compound & case & method & remark & lower limit of log10 of the uptake rate on TiN(100) over that on SiO$_2$ at 250 °C & lower limit of log10 of the uptake rate on TiN(100) over that on SiO$_2$ at 350 °C & upper bound of the log10 uptake-rate ratio of TiN(100) to SiO$_2$ at 250 °C & upper bound of the log10 uptake-rate ratio of TiN(100) to SiO$_2$ at 350 °C \\
\hline
pristine TiN(100) against an amorphous SiO$_2$ surface carrying 4.1 OH groups per nm² & initial uptake of tricarbonyl(trimethylenemethane)ruthenium after the inhibitor butylamine (100 Pa; a full layer wherever it stays), precursor at 10 Pa & transition-state theory on optB88-vdW//r2SCAN+rVV10 (no better than guessing on published processes) & r2SCAN+rVV10 missed its lab check on sticking probabilities; first steps on ideal surfaces, not a film's selectivity; one patch of a glass that a learned potential made; the limits are for a further step that takes 1 s or no time; the reference surface relaxed to a lower form; the slab has a lower form; this approach missed its lab check on selectivity; uptake on TiN(100) may be too low & -35.7 & -30.1 & -33.5 & -26.2 \\